Computed values

Task: estimate the r2SCAN result for Nb5VMo2 (space group C2).
Answer: shortest Mo–X distance (X in the first shell) 2.687 Å and first-shell Mo bond distance (max.) 3.334 Å